Calculated properties

## RhO(OH) (Pmn21)
r²SCAN results
electron effective mass m*: 1.80 mₑ

## PaOSeCl (#160)
r2SCAN+rVV10 results
electron effective mass m*: 14.00 mₑ

## Cs2AuBr7 (#139)
r2SCAN+rVV10 results
electron effective mass m*: 0.36 mₑ

## TlSc(BO3)2 (#148)
r²SCAN results
electron effective mass m*: 1.00 mₑ

## Co3Mn3Nb2O16 (P1)
r2SCAN+U results
electron effective mass m*: 7.10 mₑ

## Bi2PdO4 (#130)
r²SCAN results
electron effective mass m*: 0.69 mₑ

## sulvanite Cu3NbTe4 (P-43m)
r2SCAN+rVV10 results
electron effective mass m*: 1.00 mₑ

## NdHoCl3 (#12)
r2SCAN+rVV10 results
electron effective mass m*: 1.80 mₑ

## laurionite-type lead iodide hydroxide
r²SCAN results
electron effective mass m*: 0.66 mₑ

## ScTiO3 (R-3)
r2SCAN+U results
electron effective mass m*: 4.90 mₑ

## NpO2(IO3) (#33)
r²SCAN results
electron effective mass m*: 22.00 mₑ

## TlMnScF6 (#149)
r2SCAN+U results
electron effective mass m*: 0.71 mₑ

## Cs3Ce2AcTe6 (C2/m)
r2SCAN+rVV10 results
electron effective mass m*: 32.00 mₑ

## PbBi2NiO6 (R3)
r2SCAN+U results
electron effective mass m*: 2.60 mₑ

## Ba2MnZrSe5 (Cmc21)
r2SCAN+rVV10 results
electron effective mass m*: 0.59 mₑ

## AcMgON (#29)
r²SCAN results
electron effective mass m*: 0.86 mₑ

## FrCrP2S7 (C2)
r2SCAN+rVV10 results
electron effective mass m*: 5.80 mₑ

## AgAuH2F8 (#12)
r2SCAN+rVV10 results
electron effective mass m*: 2.40 mₑ

## Tl2PrNdS4 (P2/m)
r2SCAN+rVV10 results
electron effective mass m*: 0.94 mₑ

## Hf2N2Se (P63/mmc)
r²SCAN results
electron effective mass m*: 0.44 mₑ

## CoPO4 (Cmcm)
r2SCAN+U results
electron effective mass m*: 11.00 mₑ

## KSb3O4Br2 (#38)
r²SCAN results
electron effective mass m*: 0.62 mₑ

## CrNpF6 (R-3)
r2SCAN+U results
electron effective mass m*: 2.50 mₑ

## rubidium tetraselenotungstate (Rb2WSe4) (#62)
r2SCAN+rVV10 results
electron effective mass m*: 1.00 mₑ

## KAg2Zn2Cl7 (#155)
r2SCAN+rVV10 results
electron effective mass m*: 0.49 mₑ

## Mg2SiSe4 (Pnma)
r²SCAN results
electron effective mass m*: 0.48 mₑ

## LiMoO2(PO4) (#60)
r²SCAN results
electron effective mass m*: 4.20 mₑ

## CoAuO2 (#194)
r2SCAN+U results
electron effective mass m*: 0.80 mₑ

## SrBiAuTe3 (#11)
r2SCAN+rVV10 results
electron effective mass m*: 0.30 mₑ

## Ca3Fe2Re2O12 (#1)
r2SCAN+U results
electron effective mass m*: 3.60 mₑ

## cubic rubidium hexafluorogermanate
r²SCAN results
electron effective mass m*: 0.63 mₑ

## LaMg2H7 (#92)
r²SCAN results
electron effective mass m*: 1.30 mₑ